Within r²SCAN, a Ga atom (bonded to 4 O; 3.96 Å from the defect) at interstitial H (charge -1; as H on metal; nearest metals Zn at 1.6 Å, Zn at 2.2 Å, Zn at 2.4 Å, Zn at 2.8 Å and Ga at 2.8 Å) in a-GaZnO (Ga:Zn = 1:1) (remark: such values missed their lab check; a learned potential made the glass; usually not the lowest form at this charge; includes a lasting rearrangement of the glass; the sign means little, as η is near 1) is found to have a quadrupole coupling C_Q of ⁷¹Ga of 19.3 MHz and a field-gradient asymmetry η of 0.96. A Ga atom (bonded to 4 O; to 5 O without the defect; 2.56 Å from the defect) at an O vacancy (charge +2; the missing O was bonded to 3 In and 1 Ga; nearest metals In at 2.4 Å, In at 2.4 Å, In at 2.5 Å, Ga at 2.6 Å and Ga at 2.6 Å) in amorphous In-Ga-Zn oxide (In:Ga:Zn = 2:3:1) was studied in HSE06 on r²SCAN geometries (remark: such values missed their lab check; a learned potential made the glass; includes a lasting rearrangement of the glass), where its quadrupole coupling C_Q of ⁷¹Ga equals 10.9 MHz. A Zn atom (neighbours O at 1.89 and 1.95 Å; nearest metal Zn at 2.65 Å; 2.07 Å from the defect) with the most spin in its sphere at an O vacancy holding one H (charge 0; as H on metal; the missing O was bonded to 4 Zn; nearest metals Zn at 1.9 Å, Zn at 2.0 Å, Zn at 2.1 Å, Zn at 2.4 Å and Zn at 3.6 Å) in amorphous Ga-Zn oxide (Ga:Zn = 1:5) was studied in HSE06 on r²SCAN geometries (remark: a learned potential made the glass; this form is never the stable one in HSE06), where its net s spin on the atom (in its PAW sphere) equals 0.102 electrons, its net p spin on the atom (in its PAW sphere) equals 0.066 electrons and its net d spin on the atom (in its PAW sphere) equals 0.009 electrons. An ordered monolayer of the sulfonic acid C4H10O3S (R-SO3H → RSO3* + H*, R = butyl, H* on a surface anion) on bare (10-10)-oriented AlN surface (grafting density 3.24 molecules/nm², 1 per simulation cell) was studied in rev-vdW-DF2, where its number of gauche bonds in the tails equals 0 per cell, its mean number of bonds to the surface equals 2 per molecule and its mean bond length from the molecule's O to the surface's Al equals 1.89 Å.